DFT results

compound & symmetry & system & expt. & method & result \\
\hline
beta-Bi$_{2}$O$_{3}$ & - & - & density = 9.14 g/cm³ (β, tetragonal); Bi2O3 (P21/c): cohesive energy = 3.61 eV per atom (heats of formation) & DFT-r2SCAN & density 8.90 g cm⁻³; decomposition energy (negative if stable) 8 meV atom⁻¹; cohesive energy 3.89 eV atom⁻¹ \\
NaAlF$_{4}$ & #5 & anion: F & - & DFT-r2SCAN & hydrolysis reaction energy ΔE for HF generation 0.45 eV per H₂O \\
LiNb$_{2}$S$_{4}$ & #164 & - & - & DFT-PBEsol & logarithmically averaged phonon energy ħω_log 23.8 meV; clean-limit London penetration depth 93 nm; intrinsic coherence length ξ$_{0}$ 206 nm; superconducting gap variation over the Fermi surface 32 %; λ⟨ω²⟩ 374 meV² \\
EuTe$_{2}$ & #129 & - & - & r²SCAN+rVV10 & heat of formation -1.34 eV atom⁻¹ \\
Cs$_{4}$ZnGe$_{3}$Cl$_{12}$ & #160 & - & - & r²SCAN+rVV10 & heat of formation -1.65 eV atom⁻¹ \\
ZrMnSi & #62 & - & - & DFT-r2SCAN & density 5.94 g cm⁻³; decomposition energy (negative if stable) -78 meV atom⁻¹; cohesive energy 5.30 eV atom⁻¹; electronic density of states at the Fermi level N(E$_{F}$) 0.24 per eV per atom \\
BaPb$_{2}$BrF$_{5}$ & #123 & - & - & DFT-HSE06 & theoretical minimum direct band gap 4.02 eV \\
Pd$_{5}$InS & #123 & - & - & DFT-r2SCAN & resistivity ρ at 300 K 40.8 μΩ-cm \\